Simulation summary

At the TASK level, C on O's site with added H near the interface of amorphous Al2O3 on amorphous InGaZn4O7 (0.3 Å into the amorphous Al2O3 from interface 1) (remark: one site in one model; a metastable level in HSE06; the same calculation in HSE06 missed its lab check) shows an Et − Ev (+2/+1), a-InGaZn4O7 of 0.49 eV, an Et − Ev (+1/0), a-InGaZn4O7 of 2.01 eV and an Et − Ev (0/-1), a-InGaZn4O7 of 1.16 eV.
At the HISS level, C_O-H complex near the a-HfO2/a-InGaZn4O7 interface (in the amorphous InGaZn4O7, 6.2 Å away from interface 1) (remark: one site in one model; one charge is only metastable; the glass itself may hold the carrier; includes a wider rearrangement of the stack; an unsure charge correction; the same calculation in HSE06 missed its lab check) shows an Et − Ev (+7/+5), a-InGaZn4O7 of 3.75 eV.